DFT results

## Zn₃₆Nd₆Ba₁₁Na [No. 44]
DFT (PBEsol) results
density: 6.13 g/cc
DOS at EF: 0.64 per eV per atom

## Co₂Na₅H₁₃ [No. 38]
DFT (PBE) results
density: 2.07 g/cc
decomposition energy ΔEd (compound minus competing phases): 0 meV atom⁻¹
crystal binding energy relative to isolated atoms: 2.43 eV atom⁻¹

## BeMg₂P₂ [No. 142]
r2SCAN meta-GGA results
density: 2.25 g/cc
decomposition energy ΔEd (compound minus competing phases): 123 meV atom⁻¹
crystal binding energy relative to isolated atoms: 3.38 eV atom⁻¹

## GaMnLa₂O₆ [No. 14]
r2SCAN+U results
density: 6.87 g/cc

## AlInTe₃ [No. 8]
r2SCAN meta-GGA results
density: 4.39 g/cc
crystal binding energy relative to isolated atoms: 3.05 eV atom⁻¹

## Cu₂CaS₂ [No. 164]
r2SCAN+rVV10 results
density: 4.55 g/cc
decomposition energy ΔEd (compound minus competing phases): 16 meV atom⁻¹
crystal binding energy relative to isolated atoms: 4.44 eV atom⁻¹

## WLi₂KO₃F₃ [No. 146]
r2SCAN+rVV10 results
density: 4.81 g/cc
decomposition energy ΔEd (compound minus competing phases): 60 meV atom⁻¹
crystal binding energy relative to isolated atoms: 5.15 eV atom⁻¹

## PClF2 [P21/c]
r2SCAN+D4 results
density: 2.17 g/cc
decomposition energy ΔEd (compound minus competing phases): 39 meV atom⁻¹

## Sn₃Pt₂Sb₃ [No. 148]
r2SCAN meta-GGA results
density: 8.81 g/cc
decomposition energy ΔEd (compound minus competing phases): -11 meV atom⁻¹
crystal binding energy relative to isolated atoms: 3.99 eV atom⁻¹
DOS at EF: 0.23 per eV per atom

## GdSiCl [No. 164]
r2SCAN+rVV10 results
density: 5.29 g/cc
decomposition energy ΔEd (compound minus competing phases): 30 meV atom⁻¹
crystal binding energy relative to isolated atoms: 5.05 eV atom⁻¹
DOS at EF: 0.21 per eV per atom

## CsVO3 [Pbcm]
r2SCAN meta-GGA results
density: 3.97 g/cc
decomposition energy ΔEd (compound minus competing phases): -32 meV atom⁻¹
crystal binding energy relative to isolated atoms: 5.33 eV atom⁻¹

## MnO₂H [No. 4]
r2SCAN+U results
density: 4.36 g/cc
decomposition energy ΔEd (compound minus competing phases): 21 meV atom⁻¹
lab value: MnO2H (manganite, P21/c): density 4.38 g/cm³ (single crystal, calculated from X-ray cell)

## TlK₃O₃ [No. 14]
r2SCAN meta-GGA results
density: 4.44 g/cc
crystal binding energy relative to isolated atoms: 3.12 eV atom⁻¹

## Lu3Hf4Nb3O20 [P-1]
r2SCANh results
density: 8.71 g/cc
decomposition energy ΔEd (compound minus competing phases): 17 meV atom⁻¹

## BeBaSi₂O₆ [No. 14]
r2SCAN meta-GGA results
density: 3.83 g/cc
decomposition energy ΔEd (compound minus competing phases): 55 meV atom⁻¹
crystal binding energy relative to isolated atoms: 6.33 eV atom⁻¹

## ZnAg₂Zr [No. 225]
DFT (PBE) results
density: 8.55 g/cc
decomposition energy ΔEd (compound minus competing phases): 52 meV atom⁻¹
crystal binding energy relative to isolated atoms: 3.19 eV atom⁻¹
DOS at EF: 0.38 per eV per atom

## Co2Al2Se2S3 [C2]
r2SCAN meta-GGA results
density: 3.69 g/cc
decomposition energy ΔEd (compound minus competing phases): 22 meV atom⁻¹
crystal binding energy relative to isolated atoms: 4.21 eV atom⁻¹

## AlMnSi [No. 107], non-spin-polarized
r2SCAN meta-GGA results
density: 5.13 g/cc
crystal binding energy relative to isolated atoms: 4.12 eV atom⁻¹

## alpha-K₂CO₃
r2SCAN meta-GGA results
density: 2.36 g/cc
decomposition energy ΔEd (compound minus competing phases): 15 meV atom⁻¹
crystal binding energy relative to isolated atoms: 4.87 eV atom⁻¹
lab value: K2CO3 (P21/c): density 2.43 g/cm³ (298 K)

## AlOsSi [No. 198], non-spin-polarized
DFT (PBE) results
density: 8.19 g/cc
crystal binding energy relative to isolated atoms: 5.28 eV atom⁻¹
DOS at EF: 0.46 per eV per atom

## Nb₃La₅N₁₀ [No. 99]
r2SCAN meta-GGA results
density: 6.66 g/cc
decomposition energy ΔEd (compound minus competing phases): 24 meV atom⁻¹
crystal binding energy relative to isolated atoms: 6.32 eV atom⁻¹
DOS at EF: 0.01 per eV per atom

## SnY₃ [No. 221]
DFT (PBE) results
density: 5.67 g/cc
crystal binding energy relative to isolated atoms: 4.35 eV atom⁻¹
DOS at EF: 1.50 per eV per atom

## IrSiS [No. 14]
r2SCAN meta-GGA results
density: 8.76 g/cc
crystal binding energy relative to isolated atoms: 5.64 eV atom⁻¹

## SnCrCsCl₆ [No. 216]
r2SCAN+U results
density: 3.14 g/cc

## ordered Cs₀.₅Rb₀.₅Au [No. 225]
r2SCAN+rVV10 results
density: 7.29 g/cc
decomposition energy ΔEd (compound minus competing phases): 21 meV atom⁻¹
crystal binding energy relative to isolated atoms: 2.58 eV atom⁻¹

## Al₂Ag₆Ge₂O₉ [No. 1]
r2SCAN meta-GGA results
density: 5.90 g/cc
decomposition energy ΔEd (compound minus competing phases): 69 meV atom⁻¹
crystal binding energy relative to isolated atoms: 4.49 eV atom⁻¹

## AlCdPd₆ [No. 123]
r2SCAN meta-GGA results
density: 10.60 g/cc
crystal binding energy relative to isolated atoms: 4.12 eV atom⁻¹
DOS at EF: 0.488 per eV per atom

## Au₃V [No. 123]
DFT-LDA results
density: 17.05 g/cc
DOS at EF: 0.76 per eV per atom

## La2H2Se [P-3m1]
r2SCAN meta-GGA results
density: 5.80 g/cc
decomposition energy ΔEd (compound minus competing phases): -21 meV atom⁻¹
crystal binding energy relative to isolated atoms: 4.38 eV atom⁻¹
DOS at EF: 0.19 per eV per atom

## CaSO4 [Cmcm]
DFT (PBE) results
density: 2.59 g/cc
decomposition energy ΔEd (compound minus competing phases): 20 meV atom⁻¹
crystal binding energy relative to isolated atoms: 5.07 eV atom⁻¹
lab value: density 2.9 g/cm³ (anhydrite, given as specific gravity), cohesive energy 2887.8 kJ/mol (298 K, enthalpy of atomisation at 298.15 K)

## Zr₃Te₃SeS [No. 166]
r2SCAN+rVV10 results
density: 6.11 g/cc
decomposition energy ΔEd (compound minus competing phases): 31 meV atom⁻¹
crystal binding energy relative to isolated atoms: 5.24 eV atom⁻¹
DOS at EF: 0.24 per eV per atom

## C14 Ni₃Ta₂Si, non-spin-polarized
r2SCAN meta-GGA results
density: 12.30 g/cc
crystal binding energy relative to isolated atoms: 6.24 eV atom⁻¹
DOS at EF: 1.204 per eV per atom